Calculated properties

According to r2SCAN, a Zn atom (bonded to 4 O; 3.52 Å from the defect) at an O vacancy (charge +2; the missing O was bonded to 1 Ga and 3 Zn; nearest metals Zn at 1.8 Å, Zn at 2.1 Å, Zn at 2.3 Å, Ga at 2.5 Å and Zn at 3.2 Å) in amorphous gallium zinc oxide with an atomic Ga:Zn ratio of 1:5 (remark: such values missed their lab check; a learned potential made the glass) has a C_Q(⁶⁷Zn) of 21.9 MHz and a quadrupolar asymmetry of 0.85. At the RPBE level, Si diffusion along the coherent interface of W(001) with TiN(001) (1:1 lattice match, 0° rotation, strains of 5.9% and 5.9% in TiN) (remark: the same calculation in r2SCAN missed its lab check; an idealized interface) shows a substitutional Si energy relative to the most stable Si site there of 0.00 eV and a relative energy of the substitutional Si–vacancy pair on W sites, referenced to the most stable Si state there of 2.76 eV. At the harmonic transition-state theory on rev-vdW-DF2 level, the reaction MoO2(acac)2* → MoO2(CH3C(O)CC(CH3)O)(acac)* + H* on Mo(110) precovered with 14.3 Zn per nm² (1.75 nm² cell, acac: acetylacetonate) (remark: this method missed its lab check on clean surfaces' barriers; may be too fast, as any rise to the separated fragments isn't counted) shows a log10 of the forward rate constant in s⁻¹ at 200 °C of -7.5, a log10 of the forward rate constant in s⁻¹ at 300 °C of -3.9, a log10 of the forward rate constant in s⁻¹ at 400 °C of -1.5 and a log10 γ at 300 °C, γ = reaction probability per gas-surface collision of -8.6. According to HSE06, Pt on Si's site with added H near the SiO2/Si(001) interface, model 3 (3.4 Å from interface 1 on the Si side) (remark: one site in one model; the passivant doesn't stay bonded at the defect; not checked against measurements) has a detachment energy of hydrogen as a free atom, with the charge state staying at 0 of 2.13 eV. At the r²SCAN + one-dimensional multiphonon theory with HSE06 coupling level, Ir on Ti's site in rutile TiO2 [P42/mnm] (net spin 2 μB at charge +3 and 3 μB at charge +2) (remark: the spin is unsure; the carrier changes its orbital on the way; depends on the cell's size; the host also self-traps holes; from an extrapolated curve; other routes probably dominate; such values missed their lab check badly, and real capture can be far faster) shows a σ_p (direct multiphonon, 300 K, q = +2) of 8.3e-22 cm². According to HISS, substitutional As on the Al site near the interface of Al2O3 on cation-terminated In0.5Ga0.5As(001) (2.1 Å into the amorphous Al2O3 from interface 1, the upper cation-terminated (001) face of In0.5Ga0.5As against Al2O3, at a site bonded to 6 O) (remark: one site in one model; one charge is only metastable; the same calculation in HSE06 missed its lab check) has an E(+2/+1) − E_V, with E_V of In0.5Ga0.5As of 0.97 eV. According to optB88-vdW//rev-vdW-DF2, the reaction 1/2 [RhCl(CO)2]2(g) + 1/6 SiH4(g) → Rh(s) + 1/6 SiCl2(g) + 2 CO(g) + 2/3 HCl(g) (remark: this method missed its lab check, putting depositions too far uphill) has an electronic contribution to the reaction energy of 1.65 eV, a ΔG at 200 °C with each gas at 1 bar of 0.07 eV, a ΔG at 300 °C with each gas at 1 bar of -0.23 eV and a ΔG at 400 °C with each gas at 1 bar of -0.53 eV. At the r²SCAN on HSE06 geometries level, a Re_Ti center in antiferrodistortive TiSrO3 (charge +1, spin 1, about C1 symmetry, nucleus: O with 1 Re at 1.94 Å, 1 Ti at 2.02 Å and 2 Sr at 2.69 to 2.79 Å, 1.94 Å from the atom with the most spin) (remark: some of the distortion may be the host's own) shows an e²qQ/h for ¹⁷O of -2.15 MHz and a Voronoi atomic spin population ρ of 0.061 electrons. At the rev-vdW-DF2 level, the band of the symmetric C-H stretch of CH2 bonded to C and Ru (2 modes per cell) at the reacting site after the step Ru(dmbd)(CO)3 → Ru(dmbd)(CO)2* + CO* (dmbd = 2,3-dimethylbutadiene) on uncovered (111) face of aluminum (lateral cell size 1.1 nm²) (remark: not checked against measurements; the product may have lower forms) shows an IR intensity per cell with the field normal to the surface of 1.8 km/mol. According to r²SCAN+rVV10, the removal of one surface atom as NH3(g) on HCl-modified GaN(0001) (5.7 HCl adsorbed per nm², top Ga initially 75% NH2-capped and 25% NH3-capped) (lateral cell area of 1.05 nm²) (remark: not checked against measurements; a rebuilt layer, which a real surface needn't reach; an upper bound; the polar slab has an unscreened field) has a lowest removal energy found among the sites, with any ligands supplied by the surface of 2.02 eV. At the binary-encounter-Bethe (BEB) theory on G0W0 levels//ωB97X-D3(BJ) level, gaseous AlH2(OiPr) (name: dihydrido(isopropoxo)aluminium) (remark: not checked against measurements) shows a total ionisation cross section σ_ion for 100 eV electrons of 13.7 Å², a total ionisation cross section σ_ion for 200 eV electrons of 10.8 Å², a total ionisation cross section σ_ion for 500 eV electrons of 6.29 Å² and a total ionisation cross section σ_ion for 1000 eV electrons of 3.80 Å². At the DD-RSH-CAM level, a Bi_Nb center in ferroelectric NbLiO3 (remark: the carriers may be the host's own; a charge may not be stable) shows a highest stable charge state of 4 e. According to HISS, interstitial oxygen near the interface between GeO2 and Ge(001) (interface 1, 1.2 Å on the Ge side, 2 Ge coordination for charge 0, 2 Ge coordination for charge -2, E_F = E_V of Ge, μ referenced to O2 molecules) (remark: one site in one model; its rebonding leaves an atom further out short of a bond; not converged with the cell's size; its depth differs with its charge; not checked against measurements) has an E_f (q = -2) of 0.55 eV. According to HSE06 on r²SCAN geometries, an O atom (bonded to 1 In and 3 Ga; 3.35 Å from the defect) at an O vacancy (charge 0; the missing O was bonded to 1 In and 2 Ga; nearest metals Ga at 1.8 Å, In at 1.8 Å, Ga at 2.6 Å, Ga at 3.3 Å and Ga at 3.3 Å) in amorphous 1:4:1 indium-gallium-zinc oxide (remark: such values missed their lab check; a learned potential made the glass) has a ¹⁷O QCC (C_Q) of 2.65 MHz. According to r²SCAN+rVV10, the etch step (*O)2Si(OH)2 + HF(g) + NH3(g) → (*O)SiF(OH)2 + *OH + NH3(g) (HF breaking the Si-O back bond, with NH3 as the proton's relay) on OH-terminated a-SiO2, 4.1 OH/nm² (at one SiO₄ unit with initial-state Si–O distances of 1.60, 1.63, 1.64 and 1.64 Å, lateral cell area 1.45 nm²) (remark: one patch of a glass that a learned potential made; one site of one small amorphous model; the surface is metastable, as it has a lower form) has a bond distance of the new Si–F bond in the final state of 1.60 Å and a bond distance of the new O–H bond in the final state of 0.96 Å. According to ωB97X-D3(BJ), the transition state of the gas-phase oxidative addition Rh(EtCp)(CO) + H2O → RhH(EtCp)(OH)(CO) (singlet PES) has a distance between the O and H atoms of the bond being broken of 1.46 Å, a bond order (Mayer) of the O–H bond undergoing cleavage of 0.31, a forming Rh–O bond length of 2.09 Å, a forming-bond Rh-O Mayer BO of 0.54, a forming Rh–H bond length of 1.57 Å and a forming-bond Rh-H Mayer BO of 0.64.